Computed values

## RhCo4 (P-6m2, #187), Fe_Co (site 1 of 5), 12.5% Fe
HSE06 results
remark: doubtful: the run may have ended in a false, metastable or unconverged electronic or spin state
density of states within about 0.4 eV of the Fermi energy: 0.294 states/eV per atom
spin polarisation of the electronic states near the Fermi level: -10.12 %
total spin magnetic moment of the cell: 18.14 μB
maximum spin magnetic moment on a single atom: 3.292 μB

## ScCo4Al8 (Immm), Pb substituting for Al (next to 5 Al, 4 Co and 1 Sc), 1 in 16
AM05 results
density of states within about 0.4 eV of the Fermi energy: 0.701 states/eV per atom

## Hf3S3Se2Te (P3m1), Cl substituting for Te, 1 in 4
rMS-RPBEl results
density of states within about 0.4 eV of the Fermi energy: 0.232 states/eV per atom

## TiTaC2 (R-3m, #166), Mo_Ti (site 2 of 3), 8.33% Mo
r2SCAN results
density of states within about 0.4 eV of the Fermi energy: 0.283 states/eV per atom